## trigonal Al2Cu2Pt (#156), (11-20) surface, 4.1 Å thick film
HSE results
remark: doubtful
DOS within ~0.2 eV of E_F: 0.480 states/eV per atom

## cubic Laves phase Cr2Nb, substitutional Sb impurity at the Nb site (SbNb), substitution level 1/8
rev-vdW-DF2 results
DOS within ~0.4 eV of E_F: 1.048 states/eV per atom

## tetragonal Sc4SiGeO10 (#119)
r²SCAN results
V/N: 12.9 Å³ per atom

## rhombohedral PdIr2Fe (#166), (11-20) surface, 6.7 Å thick film
HSE results
remark: doubtful: it includes the strain energy of another functional's geometry
specific surface energy: 2.39 J/m²

## orthorhombic LaO2 (#38), (010) surface, 3.7 Å thick film
TM results
remark: doubtful: it includes the strain energy of another functional's geometry
specific surface energy: 0.93 J/m²

## triclinic SnGaBa2As (#2), neutral Ba vacancy (VBa) (10-fold site), supercell size: 30 atoms, reference: pure elements
BEEF-vdW results
remark: doubtful: it includes the strain energy of another functional's geometry
formation energy E_f: 3.60 eV

## tetragonal Zn2Rh4HfSi (#123)
GGA-PBEsol results
DOS within ~0.4 eV of E_F: 0.245 states/eV per atom

## monoclinic Sn3HfS8 (#6), substitutional Sb impurity at the Sn site (SbSn) (site 2 of 3), substitution level 1/6
r2SCAN+rVV10 results
energy of substitution: 0.78 eV

## tetragonal LiO (#136), neutral Li vacancy (VLi), 32-atom host supercell
PBEsol+SOC results
cell spin magnetic moment: 1 Bohr magnetons
largest local spin magnetic moment μ_spin: 0.294 Bohr magnetons
magnitude of the largest atomic orbital magnetic moment: 0.004 Bohr magnetons

## monoclinic CdK2GeSeS3 (#8)
B3LYP results
remark: doubtful: it includes the strain energy of another functional's geometry
energy relative to the composition-weighted average of K2CdGeSe4 and K2CdGeS4 in their I-42m forms: 3.247 meV atom⁻¹

## layered perovskite Sr2RuO4 (I4/mmm), (001) surface, 12.7 Å film
v2-sregTM results
calculated band-gap energy: 0.00 eV

## BaHOI (Pnma), Cs substituting for Ba, 12.5% Cs
HSE results
calculated widest band gap in the vicinity of the Fermi level: 4.834 eV
calculated HOMO-LUMO energy gap ΔE_HL: 0.000 eV